DFT (r2SCAN) run on 1T-CNb2S2 finished: ρ (I ∥ a) at room temperature = 62 μΩ·cm, c-axis resistivity at room temperature = 1300 μΩ·cm
DFT (r2SCAN) run on OSeTh (P4/nmm, No. 129) (remark: without LO-TO splitting) finished: highest Γ-point phonon frequency = 446 cm-1
HSE06 with spin–orbit coupling run on Cu2GeK2S4 (P2/c, No. 13), electrons finished: maximum power factor per unit relaxation time (PF/τ) for Seebeck magnitudes ≥ 100 μV/K at room temperature = 2.5 ×10¹⁰ W/(m K² s), maximum power factor per unit relaxation time (PF/τ) for Seebeck magnitudes ≥ 100 μV/K at 600 K = 7.1 ×10¹⁰ W/(m K² s)
r2SCAN and PBEsol+U run on Cr3GaMn2S8 (R-3m, No. 166) finished: maximum polar LO phonon wavenumber = 381 cm-1
HSE06 with spin–orbit coupling run on BeCdSn2As4 (I-42m), holes finished: maximum power factor per unit relaxation time (PF/τ) for Seebeck magnitudes ≥ 100 μV/K at room temperature = 6.3 ×10¹⁰ W/(m K² s), maximum power factor per unit relaxation time (PF/τ) for Seebeck magnitudes ≥ 100 μV/K at 600 K = 28 ×10¹⁰ W/(m K² s)
DFT (r2SCAN) run on H4MgN12P6 (Cmce, No. 64) finished: dν/dP of the highest-wavenumber mode = -5.7 cm-1/GPa, Grüneisen parameter γ_i of the highest-wavenumber mode = -0.19, bulk modulus B = 110 GPa
DFT (r2SCAN) run on AlO3Sc (P2_1/m, No. 11) finished: d_NN(Al–O) = 1.76 Å, d_NN(Sc–O) = 2.04 Å
DFT (r2SCAN) run on arsenopyrite-type RhSb2 finished: phonon band centre = 154 cm-1, θ_D (from mean phonon frequency) = 296 K, maximum phonon gap = 0 cm-1, zero-point energy = 28.7 meV/atom, mass-specific isochoric heat capacity at 298 K = 0.205 J g⁻¹ K⁻¹
r2SCAN with spin–orbit coupling run on ZnGa2SiAs4 (I-42m), holes finished: thermoelectric power at 900 K and a carrier density of 1e+18 cm⁻³ = 637 μV K⁻¹, thermoelectric power at 900 K and a carrier density of 1e+19 cm⁻³ = 442 μV K⁻¹, thermoelectric power at 900 K and a carrier density of 1e+20 cm⁻³ = 256 μV K⁻¹, thermoelectric power at 900 K and a carrier density of 1e+21 cm⁻³ = 112 μV K⁻¹
r2SCAN with spin–orbit coupling run on BiITe (P3m1, No. 156), electrons (remark: The undoped crystal's own electrons and holes change the coefficient by 10 μV/K or more up to 10¹⁸ per cm³ at 600 K and up to 10¹⁹ at 900 K, and the second set's often at heavier doping and lower temperature too. Those values hang on the gap, and on giving electrons and holes the same relaxation time. r2SCAN usually makes a gap too narrow. HSE06 gives these bands a gap of 0.44 eV) finished: thermoelectric power at room temperature and a carrier density of 1e+18 cm⁻³ = -351 μV K⁻¹, thermoelectric power at room temperature and a carrier density of 1e+19 cm⁻³ = -158 μV K⁻¹, thermoelectric power at room temperature and a carrier density of 1e+20 cm⁻³ = -55 μV K⁻¹
r2SCAN+rVV10 run on SrSnOTe (Pnma), at 600 K finished: frequency at which the normalised accumulated lattice thermal conductivity reaches 50% = 30 cm-1, frequency at which the normalised accumulated lattice thermal conductivity reaches 90% = 122 cm-1
r2SCAN+rVV10 run on Ga3InSb4 (P-43m, No. 215) finished: average linear thermal expansivity at room temperature = 6.5 ppm/K, average linear thermal expansion coefficient between 300 and 1000 K = 6.9 ppm/K, fully quasi-harmonic thermal expansion coefficient at room temperature = 6.7 ppm/K, Gruneisen constant at room temperature = 0.77, (∂P/∂T)_V at room temperature = 1.0 MPa/K, relative volume increase due to zero-point motion = 0.31 % of volume